Calculated properties

InGaZnO4 (amorphous, 6.9 surface OH per nm²), surface In atom (bonded to 4 O, and to I of the adsorbate; 0.7 Å below the adsorbate-free surface's top heavy atom) beside reacted SiH2I2 (split into SiH2 (on O), I (on Zn) and I (on In)), at a coverage of 0.86/nm² by r2SCAN ΔSCF on r2SCAN+rVV10 geometries (remark: its lab check passed, but had no case like this; one small patch, and a learned potential made the glass; the surface is metastable, as it has a lower form; its calibration, in a metal, may not carry over; other products may be lower) => BE(In 3d5/2) relative to E_vac of the surface prior to adsorption (single-line experimental calibration) 449.73 eV
fluorinated bixbyite In2O3(111), with 10.1 F per nm², surface In atom (bonded to 3 O and 4 F; 1.9 Å below the surface's top heavy atom) by PBEsol ΔSCF on r2SCAN+rVV10 geometries (remark: its lab check passed, but had no case like this; one of several forms of this termination; its calibration, in a metal, may not carry over) => In 3d5/2 core-electron binding energy (CEBE) relative to vacuum after calibration to a single measured line 451.03 eV